Computed values

DFT-HSE06 run on triclinic Fe(H3PO4)2(H2PO4)2 (P-1, triclinic) finished: computed Eg^dir = 4.42 eV